{"compound": "Si", "space_group": "Fd-3m", "system": "brittle cleavage along a (111) sheet of Bi solutes occupying Si lattice sites, 1.95 Bi atoms/nm² (1 per 4 primitive surface cells), charge-neutral supercell, cleaved between atomic layers 2.36 Å apart", "method": "PBEsol on rescaled r2SCAN geometries", "remark": "not checked against measurements; may be of another magnetic state; may depend on the slab's thickness; less certain, as the guest may lift the face's reconstruction", "E_seg per Bi atom (bulk → relaxed cleavage surface, negative values weaken cohesion) [eV]": -1.80, "relative change in relaxed W_sep vs. the pure crystal [%]": -19.9, "energy per unit cross-sectional area to cleave into two relaxed surfaces [J m-2]": 2.27}
{"compound": "Cu", "space_group": "Fm-3m", "system": "brittle cleavage along a (111) sheet of Bi solutes occupying Cu lattice sites, 4.52 Bi atoms/nm² (1 per 4 primitive surface cells), charge-neutral supercell, cleaved between atomic layers 2.06 Å apart", "method": "DFT (r2SCAN)", "remark": "this method missed its lab check; the guests by themselves already part the crystal", "E_seg per Bi atom (bulk → relaxed cleavage surface, negative values weaken cohesion) [eV]": -3.01, "relative change in relaxed W_sep vs. the pure crystal [%]": -69.5}